With MACE-MPA-0 (machine-learned potential), we obtain for O substituting for C (next to 3 Ge and 1 Si) in GeSi3C (P1) (1 in 6) (remark: doubtful: it relaxed to a cell whose proportions differ from the given one's by over 8%) a substitution energy of -2.55 eV. With PBE+D3(BJ), we obtain for a 2D sheet of tetragonal LaOBiS2 (2 layers) a mean nearest-neighbour distance of 2.517 Å, a geometric thickness (center to center of the outermost atoms) of 24.86 Å and an average spacing between neighboring layers of 13.93 Å. With optB88-vdW, we obtain for a neutral germanium-on-silicon antisite defect (next to 2 C) in monoclinic ordered SnSi1.5Ge0.5C2 (Cm) (30-atom cell) a density of states N(E) averaged over approximately EF ± 0.4 eV of 0.090 states/eV per atom. With LDA, we obtain for a (111)-oriented film of cobalt metal (Co) (about 8 Å thick) a magnetization M of 1.68 Bohr magnetons per atom. With MACE-MPA-0+D3(BJ) (machine-learned potential), we obtain for monoclinic Al2 Ga2 O8 Si1 (C2/m) a lowest optical-branch frequency at the BZ center (negative for an imaginary mode) of 111.2 cm-1. With r2SCAN, we obtain for a neutral silicon-on-platinum antisite defect in orthorhombic platinum monosilicide (Pnma) (32-atom cell) a density of states N(E) averaged over approximately EF ± 0.4 eV of 0.267 states/eV per atom. With PBEsol+D3(BJ), we obtain for a neutral zinc monovacancy in tetragonal ordered ZnS0.5Se0.5 (P-4m2) (under -0.8% of biaxial strain in the (001) plane, 32-atom cell) (remark: doubtful: the moment doesn't fit the electron count, so bands are partly filled on this k-mesh) a total spin moment per cell of 0.763 μ_B and a largest atomic spin magnetic moment of 0.090 μ_B. Calculations on a (110)-oriented film of Bi1 Na1 (about 7 Å thick ({100} on the underlying cubic axes)) with WC yield a density of states N(E) averaged over approximately EF ± 0.2 eV of 0.918 states/eV per atom. Calculations on the tetragonal Pt1 Rh1(101) surface (P4/mmm) (11.3 Å film) with r²SCAN+SOC (remark: doubtful: it includes the strain energy of another functional's geometry) yield a specific surface energy of 1.98 J/m2. Calculations on the rock-salt indium mononitride(110) surface (Fm-3m) (8.2 Å film) with PBE yield a specific surface energy of 1.41 J/m2. With PBEsol, we obtain for orthorhombic Al1 Co2 Ir1 (Immm) a length of lattice vector a of 2.832 Å, a unit cell dimension b of 4.106 Å, a lattice constant c of 8.359 Å, a density ρ of 11.52 g/cm3, a mean nearest-neighbour distance of 2.473 Å and a minimum distance between any two atoms of 2.466 Å. Calculations on the trigonal Al3 As2 Sb1(11-20) surface (P3m1) (6.2 Å film) with HSE06 yield a calculated electronic band gap of 0.80 eV. With r2SCAN, we obtain for TiO2 (P42/nmc) a calculated electronic band gap of 2.86 eV. Experimentally, TiO2 (phase not stated) has a band gap of 3.0 eV (bulk). Calculations on a gallium-on-germanium substitution in rhombohedral As2 Be1 Ge1 (R3m) (1 in 7) with LDA yield a density of states N(E) averaged over approximately EF ± 0.4 eV of 0.130 states/eV per atom. With LDA, we obtain for an oxygen-on-nitrogen substitution (site 1 of 2) in orthorhombic magnesium silicon nitride (1 in 16) a length of lattice vector a of 5.266 Å, a unit cell dimension b of 6.442 Å, a lattice constant c of 4.987 Å, a ⟨d⟩ from the doped site to its 2 NNs of 1.804 Å and a lattice volume change on a per-atom basis of 1.266 %. Calculations on the tetragonal ordered Mg0.75Zn0.25O(100) surface (I4/mmm) (4.3 Å film) with HSE06@PBE yield a calculated electronic band gap of 3.90 eV.